{"compound": "tricobalt tellurate", "space_group": "C2/c, monoclinic", "method": "r2SCAN+U", "calculated minimum direct energy gap [eV]": 1.90, "calculated SOC-corrected band gap [eV]": 1.90}
{"compound": "Mg2Cd3TeS4", "space_group": "I-4m2", "method": "GW (G₀W₀@r2SCAN)", "calculated minimum direct energy gap [eV]": 2.35, "spectral weight of the quasiparticle peak at the VBM": 0.79, "renormalisation factor Z at the conduction-band minimum": 0.81, "calculated SOC-corrected band gap [eV]": 2.14, "calculated smallest direct gap including spin–orbit coupling (SOC) [eV]": 2.14}
{"compound": "1T-platinum disulfide", "space_group": "P3̄m1, trigonal", "experiment": "band gap 0.95 eV", "method": "HSE06 hybrid DFT", "calculated minimum direct energy gap [eV]": 1.62, "calculated SOC-corrected band gap [eV]": 1.30, "calculated smallest direct gap including spin–orbit coupling (SOC) [eV]": 1.69}
{"compound": "NaPtVO₅", "space_group": "C2/c, monoclinic", "method": "HSE06 hybrid DFT", "calculated minimum direct energy gap [eV]": 0.36}
{"compound": "LiZn2InTe4", "space_group": "I-42m", "method": "HSE06 hybrid DFT", "calculated minimum direct energy gap [eV]": 2.26, "calculated SOC-corrected band gap [eV]": 1.95, "calculated smallest direct gap including spin–orbit coupling (SOC) [eV]": 1.95}
{"compound": "RbYHgO₃", "space_group": "P2₁/m, monoclinic", "method": "HSE06 hybrid DFT", "calculated minimum direct energy gap [eV]": 3.76, "calculated SOC-corrected band gap [eV]": 3.67, "calculated smallest direct gap including spin–orbit coupling (SOC) [eV]": 3.71}
{"compound": "RbMnIO6", "space_group": "P312", "method": "HSE06 hybrid DFT", "calculated minimum direct energy gap [eV]": 4.15, "calculated SOC-corrected band gap [eV]": 4.10}
{"compound": "NaCuInCl₆", "space_group": "C2, monoclinic", "method": "HSE06 hybrid DFT", "calculated minimum direct energy gap [eV]": 2.91}
{"compound": "Cs₃LaHo₂Se₆", "space_group": "C2/m, monoclinic", "method": "HSE06 hybrid DFT", "remark": "4f levels left out", "calculated minimum direct energy gap [eV]": 3.06}
{"compound": "BaSrZnTe₃", "space_group": "Pnma, orthorhombic", "method": "HSE06 hybrid DFT", "calculated minimum direct energy gap [eV]": 2.05, "calculated SOC-corrected band gap [eV]": 1.78, "calculated smallest direct gap including spin–orbit coupling (SOC) [eV]": 1.78}
{"compound": "AgCoS2", "space_group": "R3m", "method": "r2SCAN meta-GGA", "calculated minimum direct energy gap [eV]": 1.03}
{"compound": "copper magnesium tin selenide", "space_group": "I4̄2m, tetragonal", "method": "HSE06 hybrid DFT", "calculated minimum direct energy gap [eV]": 0.96, "calculated SOC-corrected band gap [eV]": 0.88, "calculated smallest direct gap including spin–orbit coupling (SOC) [eV]": 0.88}